Calculations on Cu5TiSb (space group P4/mmm) with LDA yield an electronic density of states near the Fermi level (within about 0.2 eV) of 0.706 states/eV per atom.

With WC, we obtain for TaMo5 (space group P2/m) (-1% uniaxial strain along [100]) an electronic density of states near the Fermi level (within about 0.2 eV) of 0.504 states/eV per atom, a strain energy Es of 1.512 meV/atom and a uniaxial stress (tension positive) of -3.060 GPa.

With r2SCAN, we obtain for Ti4NO (space group P2/m) an electronic density of states near the Fermi level (within about 0.2 eV) of 0.553 states/eV per atom, an arithmetic mean of the Voigt and Reuss shear moduli of 130.2 GPa, an isotropic Young's modulus in the Voigt–Reuss–Hill (VRH) scheme of 320.1 GPa, a ν (Hill average) of 0.229, a vL (polycrystal) of 8.591 km s⁻¹ and a shear sound speed (polycrystalline) of 5.093 km s⁻¹.

Calculations on Ta4CP2N (space group P-3m1) (fixed V4CP2N cell) with LDA+SOC yield an electronic density of states near the Fermi level (within about 0.2 eV) of 0.393 states/eV per atom.

Calculations on IrLaSi3 (space group I4mm) with r2SCAN yield an electronic density of states near the Fermi level (within about 0.2 eV) of 0.304 states/eV per atom.

Calculations on Nb3In (space group Pm-3n) (at 3 GPa) with HISS (remark: doubtful: differences from other cells or methods may come from unequal k-meshes, smearings or other settings) yield an electronic density of states near the Fermi level (within about 0.2 eV) of 1.175 states/eV per atom.

Calculations on AlMoB4 (space group P6/mmm) (-2.4% [1-100] uniaxial strain) with r2SCAN yield an electronic density of states near the Fermi level (within about 0.2 eV) of 0.349 states/eV per atom, a strain energy Es of 8.695 meV/atom and a uniaxial stress (tension positive) of -13.69 GPa.

With PBEsol, we obtain for PdIr2Zr (space group P4/mmm) an electronic density of states near the Fermi level (within about 0.2 eV) of 0.645 states/eV per atom, a mean Fermi velocity ⟨vF⟩ of 4.919 10⁵ m/s, an arithmetic mean of the Voigt and Reuss shear moduli of 141.0 GPa, an isotropic Young's modulus in the Voigt–Reuss–Hill (VRH) scheme of 358.6 GPa, an elastic stiffness c11 of 409.5 GPa and an elastic stiffness c12 of 175.7 GPa.

With HSE06, we obtain for AlPt3 (space group Pm-3m) (uniaxial [111] strain of -2.25%, laterally clamped) an electronic density of states near the Fermi level (within about 0.2 eV) of 0.525 states/eV per atom, a mean Fermi velocity ⟨vF⟩ of 4.679 10⁵ m/s, a strain energy Es of 9.539 meV/atom and a uniaxial stress (tension positive) of -9.921 GPa.

Calculations on Zr2S3Te (space group P3m1) (-0.5% biaxial strain in the (0001) plane) with rVV10 yield an electronic density of states near the Fermi level (within about 0.2 eV) of 0.270 states/eV per atom, a strain energy Es of 0.452 meV/atom and an average of the two in-plane principal stresses (tension taken as positive) of -0.573 GPa.

With r²SCAN-L, we obtain for FeB-type TiSi (space group Pnma) an electronic density of states near the Fermi level (within about 0.2 eV) of 0.302 states/eV per atom.

Calculations on V2TaNbN4 (space group P3m1) with v2-sregTM yield an electronic density of states near the Fermi level (within about 0.2 eV) of 0.583 states/eV per atom.

With revTPSS, we obtain for Cu3YAs2 (space group P-3m1) (fixed YCu3P2 cell) an electronic density of states near the Fermi level (within about 0.2 eV) of 0.090 states/eV per atom.

Calculations on CdBa4 (space group I4/m) with PBEsol yield an electronic density of states near the Fermi level (within about 0.2 eV) of 1.303 states/eV per atom.

With HSE03, we obtain for GaRh2Pt (space group Cmmm) an electronic density of states near the Fermi level (within about 0.2 eV) of 0.613 states/eV per atom and a mean Fermi velocity ⟨vF⟩ of 5.243 10⁵ m/s.

With LAK, we obtain for Hf4GeC2P (space group P-6m2) an electronic density of states near the Fermi level (within about 0.2 eV) of 0.285 states/eV per atom.

With vdW-DF-C09, we obtain for Pd2YGe2 (space group I4/mmm) an electronic density of states near the Fermi level (within about 0.2 eV) of 0.513 states/eV per atom.

Calculations on BaCu2GaS4 (space group I-42m) with HSE06 yield an electronic density of states near the Fermi level (within about 0.2 eV) of 0.397 states/eV per atom.

With r2SCAN, we obtain for Cu5Pd (space group R32) an electronic density of states near the Fermi level (within about 0.2 eV) of 0.324 states/eV per atom.

Calculations on PdSr3Ba (space group I4mm) with PBEsol yield an electronic density of states near the Fermi level (within about 0.2 eV) of 0.698 states/eV per atom, an arithmetic mean of the Voigt and Reuss shear moduli of 10.38 GPa, an isotropic Young's modulus in the Voigt–Reuss–Hill (VRH) scheme of 25.51 GPa, an elastic stiffness c11 of 36.63 GPa, an elastic stiffness c12 of 10.21 GPa and an elastic stiffness c13 of 7.69 GPa.

With HSE06, we obtain for HfNbCN (space group I-4m2) an electronic density of states near the Fermi level (within about 0.2 eV) of 0.221 states/eV per atom.

With LDA, we obtain for L12 Pd3Pt an electronic density of states near the Fermi level (within about 0.2 eV) of 1.852 states/eV per atom and a mean Fermi velocity ⟨vF⟩ of 2.929 10⁵ m/s.

With HSE06, we obtain for NiPdBaSi (space group R3m) an electronic density of states near the Fermi level (within about 0.2 eV) of 0.556 states/eV per atom and a mean Fermi velocity ⟨vF⟩ of 5.858 10⁵ m/s.

Calculations on Ga5N2P2As (space group R3m) (fixed Al5N2P2As cell) with LDA yield an electronic density of states near the Fermi level (within about 0.2 eV) of 0.056 states/eV per atom.